Calculated properties

Crystal	Case	Method	Remark	Quadrupolar coupling C_Q(²H) [MHz]	Electric field gradient asymmetry parameter
low-density amorphous InGaZnO4 (5.24 g/cm³)	H atom (neighbours Ga at 1.58 Å (which has 3 O); nearest O at 2.61 and 2.85 Å) at an O vacancy holding one H (charge +1; as H on metal; the missing O was bonded to 2 Ga and 1 Zn; nearest metals Ga at 1.8 Å, Ga at 2.1 Å, Zn at 2.7 Å, In at 3.6 Å and In at 3.9 Å)	DFT-r2SCAN	such values missed their lab check, which had only other elements; a learned potential made the glass	0.082	0.05